r2SCAN with half a core hole predicts that an O atom (neighbours Ga at 1.85 Å (which has 4 O), Ga at 1.96 Å (4 O), Zn at 2.01 Å (4 O), Ga at 2.25 Å (5 O); 3.12 Å from the defect) at an O vacancy (charge +2; the missing O was bonded to 1 Ga and 2 Zn; nearest metals Ga at 2.3 Å, Zn at 2.9 Å, Ga at 2.9 Å, Zn at 2.9 Å and Ga at 3.3 Å) in amorphous gallium zinc oxide with an atomic Ga:Zn ratio of 5:1 (1 eV broadening, energy scale calibrated to ZnO's measured peak) (remark: such values missed their lab check; a learned potential made the glass) has an O K-edge XANES onset energy at σ = 0.25 Mb of 532.88 eV, an O K-edge XAS centroid (528–548 eV) of 539.34 eV, an energy of the 1st of 4 peaks in the oxygen K-edge X-ray absorption spectrum of 535.2 eV, a position of the 2nd of 4 oxygen K-edge absorption peaks of 538.5 eV, an O K-edge absorption peak energy (3rd of 4 peaks) of 541.1 eV and a position of the 4th of 4 absorption peaks at the O K edge of 544.3 eV.

LAK with a full core hole on r2SCAN geometries predicts that an O atom (neighbours Ga at 1.86 Å (which has 4 O), Zn at 2.03 Å (4 O), Zn at 2.05 Å (4 O), Zn at 2.11 Å (5 O)) in amorphous gallium zinc oxide with an atomic Ga:Zn ratio of 2:1 (defect-free, quenched sample 5, 1 eV broadening, energy scale calibrated to ZnO's measured peak) (remark: such values missed their lab check; a learned potential made the glass) has an O K-edge XANES onset energy at σ = 0.25 Mb of 532.31 eV, an O K-edge XAS centroid (528–548 eV) of 538.64 eV, an energy of the 1st of 2 peaks in the oxygen K-edge X-ray absorption spectrum of 534.9 eV and a position of the 2nd of 2 oxygen K-edge absorption peaks of 537.9 eV.

r2SCAN with half a core hole predicts that an O atom (neighbours Ga at 1.84 Å (which has 4 O), Ga at 1.85 Å (4 O), In at 2.20 Å (6 O)) in amorphous In-Ga oxide (In:Ga = 1:1) (defect-free, quenched sample 6, 1 eV broadening, energy scale calibrated to ZnO's measured peak) (remark: such values missed their lab check; a learned potential made the glass) has an O K-edge XANES onset energy at σ = 0.25 Mb of 532.72 eV, an O K-edge XAS centroid (528–548 eV) of 539.21 eV, an energy of the 1st of 2 peaks in the oxygen K-edge X-ray absorption spectrum of 534.5 eV and a position of the 2nd of 2 oxygen K-edge absorption peaks of 538.9 eV.

LAK with a full core hole on r2SCAN geometries predicts that an O atom (neighbours Ga at 1.86 Å (which has 4 O), In at 2.09 Å (4 O), In at 2.10 Å (6 O)) in amorphous In-Ga-Zn oxide (In:Ga:Zn = 2:1:2) (defect-free, quenched sample 7, 1 eV broadening, energy scale calibrated to ZnO's measured peak) (remark: such values missed their lab check; a learned potential made the glass) has an O K-edge XANES onset energy at σ = 0.25 Mb of 531.98 eV, an O K-edge XAS centroid (528–548 eV) of 538.20 eV, an energy of the 1st of 3 peaks in the oxygen K-edge X-ray absorption spectrum of 533.4 eV, a position of the 2nd of 3 oxygen K-edge absorption peaks of 535.5 eV and an O K-edge absorption peak energy (3rd of 3 peaks) of 540.0 eV.

LAK with a full core hole on r2SCAN geometries predicts that an O atom (neighbours Zn at 2.03 Å (which has 4 O), In at 2.15 Å (5 O), In at 2.28 Å (5 O), In at 2.32 Å (5 O); 2.6 Å from the defect) at an O vacancy (charge +2; the missing O was bonded to 4 In and 1 Zn; nearest metals Zn at 2.2 Å, In at 2.5 Å, In at 2.6 Å, In at 2.7 Å and In at 2.8 Å) in amorphous indium zinc oxide with an atomic In:Zn ratio of 5:1 (1 eV broadening, energy scale calibrated to ZnO's measured peak) (remark: such values missed their lab check; a learned potential made the glass) has an O K-edge XANES onset energy at σ = 0.25 Mb of 531.29 eV, an O K-edge XAS centroid (528–548 eV) of 537.97 eV, an energy of the 1st of 3 peaks in the oxygen K-edge X-ray absorption spectrum of 533.4 eV, a position of the 2nd of 3 oxygen K-edge absorption peaks of 536.6 eV and an O K-edge absorption peak energy (3rd of 3 peaks) of 541.2 eV.

r2SCAN with a full core hole gives an O atom (neighbours Ga at 1.84 Å (which has 4 O), Ga at 1.90 Å (5 O), In at 2.13 Å (5 O)) in amorphous indium gallium oxide with an atomic In:Ga ratio of 1:5 (defect-free, quenched sample 5, 1 eV broadening, energy scale calibrated to ZnO's measured peak) (remark: such values missed their lab check; a learned potential made the glass) an O K-edge XANES onset energy at σ = 0.25 Mb of 532.70 eV, an O K-edge XAS centroid (528–548 eV) of 538.29 eV, an energy of the 1st of 2 peaks in the oxygen K-edge X-ray absorption spectrum of 534.6 eV and a position of the 2nd of 2 oxygen K-edge absorption peaks of 536.3 eV.

LAK with a full core hole on r2SCAN geometries gives an O atom (neighbours Ga at 1.91 Å (which has 5 O), Zn at 2.03 Å (5 O), Zn at 2.06 Å (4 O), In at 2.11 Å (6 O)) in a-In–Ga–Zn–O with cation ratio In:Ga:Zn = 1:4:1 (defect-free, quenched sample 7, 1 eV broadening, energy scale calibrated to ZnO's measured peak) (remark: such values missed their lab check; a learned potential made the glass) an O K-edge XANES onset energy at σ = 0.25 Mb of 532.32 eV, an O K-edge XAS centroid (528–548 eV) of 538.68 eV and an energy of the sole O K-edge XANES peak of 537.0 eV.

LAK with a full core hole on r2SCAN geometries gives an O atom (neighbours Ga at 1.86 Å (which has 4 O), In at 2.07 Å (6 O), In at 2.09 Å (6 O); 2.92 Å from the defect) at an O vacancy (charge +2; the missing O was bonded to 4 In; nearest metals In at 2.5 Å, In at 2.6 Å, In at 2.7 Å, In at 2.8 Å and Ga at 2.9 Å) in amorphous indium gallium oxide with an atomic In:Ga ratio of 3:1 (1 eV broadening, energy scale calibrated to ZnO's measured peak) (remark: such values missed their lab check; a learned potential made the glass) an O K-edge XANES onset energy at σ = 0.25 Mb of 531.87 eV, an O K-edge XAS centroid (528–548 eV) of 538.74 eV, an energy of the 1st of 2 peaks in the oxygen K-edge X-ray absorption spectrum of 533.9 eV and a position of the 2nd of 2 oxygen K-edge absorption peaks of 539.3 eV.

LAK with a full core hole on r2SCAN geometries predicts that an O atom (neighbours Ga at 1.82 Å (which has 4 O), In at 2.08 Å (6 O), In at 2.14 Å (6 O)) in a-In–Ga–Zn–O with cation ratio In:Ga:Zn = 3:2:1 (defect-free, quenched sample 1, 1 eV broadening, energy scale calibrated to ZnO's measured peak) (remark: such values missed their lab check; a learned potential made the glass) has an O K-edge XANES onset energy at σ = 0.25 Mb of 531.77 eV, an O K-edge XAS centroid (528–548 eV) of 538.44 eV, an energy of the 1st of 4 peaks in the oxygen K-edge X-ray absorption spectrum of 534.3 eV, a position of the 2nd of 4 oxygen K-edge absorption peaks of 536.0 eV, an O K-edge absorption peak energy (3rd of 4 peaks) of 539.3 eV and a position of the 4th of 4 absorption peaks at the O K edge of 546.6 eV.

r2SCAN with half a core hole predicts that an O atom (neighbours Ga at 1.89 Å (which has 4 O), In at 2.09 Å (5 O), In at 2.11 Å (5 O)) in a-In–Ga–Zn–O with cation ratio In:Ga:Zn = 2:1:1 (defect-free, quenched sample 6, 1 eV broadening, energy scale calibrated to ZnO's measured peak) (remark: such values missed their lab check; a learned potential made the glass) has an O K-edge XANES onset energy at σ = 0.25 Mb of 531.72 eV, an O K-edge XAS centroid (528–548 eV) of 538.78 eV, an energy of the 1st of 2 peaks in the oxygen K-edge X-ray absorption spectrum of 532.9 eV and a position of the 2nd of 2 oxygen K-edge absorption peaks of 538.7 eV.

r2SCAN with a full core hole gives an O atom (neighbours Zn at 2.03 Å (which has 4 O), In at 2.15 Å (5 O), In at 2.21 Å (5 O), In at 2.28 Å (6 O); 2.7 Å from the defect) at an O vacancy (charge 0; the missing O was bonded to 1 In and 3 Zn; nearest metals Zn at 1.7 Å, Zn at 1.8 Å, Zn at 2.1 Å, In at 2.2 Å and Zn at 2.9 Å) in amorphous indium zinc oxide with an atomic In:Zn ratio of 1:5 (1 eV broadening, energy scale calibrated to ZnO's measured peak) (remark: such values missed their lab check; a learned potential made the glass; it may ionize in a larger cell) an O K-edge XANES onset energy at σ = 0.25 Mb of 531.26 eV, an O K-edge XAS centroid (528–548 eV) of 538.17 eV, an energy of the 1st of 3 peaks in the oxygen K-edge X-ray absorption spectrum of 532.6 eV, a position of the 2nd of 3 oxygen K-edge absorption peaks of 537.9 eV and an O K-edge absorption peak energy (3rd of 3 peaks) of 542.2 eV.

LAK with a full core hole on r2SCAN geometries predicts that an O atom (neighbours Zn at 2.00 Å (which has 4 O), Zn at 2.01 Å (4 O), Zn at 2.05 Å (4 O), Zn at 2.06 Å (4 O); 2.86 Å from the defect) at an O vacancy (charge +2; the missing O was bonded to 1 Ga and 3 Zn; nearest metals Zn at 2.2 Å, Zn at 2.4 Å, Zn at 2.8 Å, Ga at 2.9 Å and Ga at 3.1 Å) in amorphous gallium zinc oxide with an atomic Ga:Zn ratio of 1:5 (1 eV broadening, energy scale calibrated to ZnO's measured peak) (remark: such values missed their lab check; a learned potential made the glass; includes a lasting rearrangement of the glass) has an O K-edge XANES onset energy at σ = 0.25 Mb of 531.33 eV, an O K-edge XAS centroid (528–548 eV) of 538.25 eV, an energy of the 1st of 3 peaks in the oxygen K-edge X-ray absorption spectrum of 532.3 eV, a position of the 2nd of 3 oxygen K-edge absorption peaks of 535.2 eV and an O K-edge absorption peak energy (3rd of 3 peaks) of 542.0 eV.